First-principles data

mBEEF gives a (10-10)-oriented slab of Ca2Pd4InSn (roughly 8 angstroms thick) an electron work function of 3.49 eV. PBEsol gives the (0001) facet of InSn3 in P6_3/mmc (5.5 Å thick film) an electron work function of 4.28 eV. SG4 gives the (101) facet of Pd3Cu2 in P4/mmm (10.8 Å thick film) an electron work function of 4.75 eV. EV93 gives the (11-20) facet of Pt2Zn4AlSi in P-6m2 (10.4 Å thick film) an electron work function of 4.20 eV. optB86b-vdW gives the (110) facet of Y2AgSe in Cmcm (11.7 Å thick film) an electron work function of 3.10 eV. optPBE-vdW gives the (010) facet of Ti4Ni2P3 in Amm2 (21.4 Å thick film) (remark: doubtful: the smearing may have much effect on the result) an electron work function of 3.88 eV. r2SCAN predicts that the (110) surface of TiIrZn2 in F-43m (8.6 Å film) (remark: doubtful: the cells may differ in a second way, such as a distortion that only some of them made, so their differences needn't come from the stated change) has an electron work function of 4.39 eV. HSE06 predicts that the (10-10) facet of CaAu2In in P6_3/mmc (12.2 Å thick film) has an electron work function of 3.48 eV. HSE06 predicts that the (110) facet of ScPt2In in P4/mmm (12.1 Å thick film) has an electron work function of 4.30 eV. HSEsol predicts that the (110) facet of Ta2MoMn in P4/mmm (8.8 Å thick film) has an electron work function of 4.74 eV. r2SCAN predicts that the (110) facet of HfRhNiSn in F-43m (6.7 Å thick film) has an electron work function of 4.10 eV. HSE06 gives a (10-10)-oriented slab of Ba2LaAg6 (film thickness ca. 7 Å, Miller–Bravais indices {11-20} in the hexagonal parent, Cd substitution at the outermost Ag positions) an electron work function of 3.11 eV.